DFT results

BaCuZnGa2 (I-4m2), in the BaAuZnGa2 lattice by PBEsol -> N(E) within ~0.2 eV of EF 0.639 states/eV per atom, isotropically averaged Drude plasma energy 4.600 eV, unscreened plasma energy in the basal plane 4.559 eV, bare c-axis plasma frequency ωp,c 4.682 eV, directionally averaged resistivity–mean free path product 14.10 10⁻¹⁶ Ω m², (ρλ)_ab 13.12 10⁻¹⁶ Ω m²